Simulation summary

Formula & Symmetry & System & Method & Phonon frequency ω of the strongest Raman-active mode with 50 < ω < 400 cm⁻¹ [cm⁻¹] & Absolute Raman efficiency of the dominant line in the 50–400 cm⁻¹ window [10⁻⁹ per cm and steradian] & Total Raman efficiency S$_{tot}$ in the 50–400 cm⁻¹ window without LO lines [10⁻⁹ per cm and steradian] & Area of the dominant Raman band in the 50–400 cm⁻¹ window normalised to the whole-spectrum area [%] & Highest Γ-point phonon frequency without LO–TO splitting [cm⁻¹] \\
\hline
Ba$_{2}$SrN$_{3}$H$_{3}$ & #107 & window: 50 400 & DFT-r2SCAN & 187 & 204.5 & 474.9 & 27 & 3362 \\